| formula | case | theory | remark | result |
|---|---|---|---|---|
| clean Mo(110) | reaction Mo(NtBu)2(NMe2)2 → Mo(NtBu)2(NMe2)* + NMe2* (Mo(NtBu)2(NMe2)2 = bis(tert-butylimido)bis(dimethylamido)molybdenum) at a full inhibitor layer of pyridine (bound by pyridine → C5H4N* + ½ H2; 4.6 per nm²), less one molecule per cell,, 1.54 nm² cell | optB88-vdW//r2SCAN+rVV10 | not checked against measurements | E(adsorbed products) − E(separated reactants) -0.24 eV |
| reaction Ru(C2H5)Cp(CO)2* + O* → Ru(CH3CH)Cp(CO)2* + OH* on Ru(10-11) | - | optB88-vdW//rev-vdW-DF2 | this method puts whole depositions too far uphill | surface reaction energy ΔE, each adsorbate in its own cell -0.71 eV |